AcY2S4 (Cmcm, no. 63) was studied in DFT (PBEsol), where its formation enthalpy equals -2.19 eV atom⁻¹.
RuNi4Pr (Cmmm, no. 65) was studied in DFT (r2SCAN), where its formation enthalpy equals -0.15 eV atom⁻¹.
Within r2SCAN+D4, 1T-GeS2 is found to have a formation enthalpy of -0.28 eV atom⁻¹. Experimentally, GeS2 (phase not stated) has a formation enthalpy of -125.4 kJ/mol (298 K).
Within r2SCAN+rVV10, Cs2Th2As3 (R-3m) is found to have a formation enthalpy of -1.15 eV atom⁻¹.
Ga3AlO6 (Pna21) was studied in r2SCAN+rVV10, where its formation enthalpy equals -2.44 eV atom⁻¹.
PdTc (P-6m2, no. 187) was studied in DFT (r2SCAN), where its formation enthalpy equals 0.12 eV atom⁻¹.
Within r2SCAN+rVV10, SnSrN2 (R-3m, no. 166) is found to have a formation enthalpy of -0.51 eV atom⁻¹.
Au4Ti11N8 (R-3m) was studied in DFT (r2SCAN), where its formation enthalpy equals -1.49 eV atom⁻¹.